With r2SCAN, we obtain for Ta4V3CrFe4 in P2/m, No. 10 an average Cr-site bond length (6 nearest neighbors) of 2.407 Å.